LDA gives Ni₂RhSc₃(110) surface in #123 (t_film = 6.6 Å) a work function of 3.56 eV.
HSE12s predicts that the (11-20) surface of Hf3ZrN3 in R3m (4.8 Å film) has a work function of 3.38 eV.
PBEsol predicts that a (100) film of Sc2Au2Zn3 (about 9 Å thick (on the ordered crystal's own axes), with Cu for the outermost Au) has a work function of 3.62 eV.
HSE06 predicts that AlCuCoIr(110) surface in #216 (t_film = 6.2 Å) has a work function of 4.78 eV.
r²SCAN+SOC gives ordered Sn₀.₂₅Ge₀.₇₅(11-20) surface in #148 (t_film = 5.2 Å) a work function of 4.69 eV.
r²SCAN+D3(BJ)-ATM gives Zn₃Mo(0001) surface in #194 (t_film = 4.4 Å) (remark: doubtful) a work function of 4.44 eV.
PBEsol gives Al₃AgCo₂(110) surface in #123 (t_film = 8.0 Å) a work function of 4.81 eV.
r²SCAN gives Ti₂Si(11-20) surface in #194 (t_film = 8.8 Å) a work function of 4.31 eV.
HSEsol+SOC predicts that a slab cut parallel to the (11-20) plane of PtY₂Te (thickness: approx. 10 Å, indexing: ordered cell) has a work function of 3.45 eV.
PBEsol predicts that InPdTi(10-10) surface in #189 (t_film = 4.4 Å) has a work function of 4.29 eV.
HSE06 gives the (100) surface of SrAuBi2 in P4/nmm (4.7 Å film) a work function of 3.85 eV.
PBEsol predicts that a (010) film of InPd4Sb3 (about 11 Å thick (on the ordered crystal's own axes), with As for the outermost Sb) has a work function of 4.91 eV.
r²SCAN predicts that AlCu₃Ni(11-20) surface in #160 (t_film = 5.2 Å) (remark: doubtful) has a work function of 4.24 eV.
r²SCAN gives Ga₄Cu₂NiSr(10-10) surface in #166 (t_film = 3.6 Å) a work function of 4.03 eV.
PBEsol predicts that Pt₂RhGe₄(010) surface in #12 (t_film = 5.0 Å) has a work function of 4.72 eV.
LDA gives a (100) film of PdAu2Sn6 (about 10 Å thick (on the ordered crystal's own axes), with Pb for the outermost Sn) a work function of 4.26 eV.
PBEsol predicts that SnMg₄Sb(101) surface in #123 (t_film = 3.9 Å) has a work function of 2.96 eV.
PBEsol predicts that MnP-type vanadium(II) sulfide(010) surface (t_film = 6.3 Å) has a work function of 4.52 eV.
r²SCAN gives In₂Mg₂Ca₂Ba(11-20) surface in #166 (t_film = 7.6 Å) a work function of 3.25 eV.
PBEsol predicts that CrMo₄W₄(010) surface in #69 (t_film = 4.7 Å) has a work function of 4.31 eV.
MS1 gives the (100) surface of Ta2Pd4Au3 in C2/m (8.4 Å film) a work function of 4.02 eV.
PBEsol gives Zn₆Ni₅Co(010) surface in #65 (t_film = 11.6 Å) a work function of 4.63 eV.
HSE06 predicts that ScLaSe₂(11-20) surface in #166 (t_film = 4.0 Å) has a work function of 2.65 eV.
r²SCAN gives TaBaSe₃(10-10) surface in #194 (t_film = 6.1 Å) a work function of 2.99 eV.
WC gives AlMo(100) surface in #129 (t_film = 6.4 Å) a work function of 4.08 eV.
HSE06 predicts that the (001) surface of NbPt8 in I4/mmm (7.8 Å film) has a work function of 5.25 eV.
HSE06 predicts that the (100) surface of LaAgCu in C2/m (8.1 Å film) has a work function of 2.60 eV.
GAM gives Ni₄HfMg₃(110) surface in #123 (t_film = 10.9 Å) a work function of 3.90 eV.
HSE06 predicts that SnRuSc₂(110) surface in #123 (t_film = 9.1 Å) has a work function of 3.95 eV.
r²SCAN predicts that the (110) surface of MnRuNiGa in F-43m (8.3 Å film) has a work function of 4.56 eV.
r²SCAN predicts that the (10-10) surface of V6Au in R-3 (9.7 Å film) has a work function of 4.30 eV.
HSE06 predicts that Ga₂PtMgSr(100) surface in #44 (t_film = 8.7 Å) has a work function of 3.59 eV.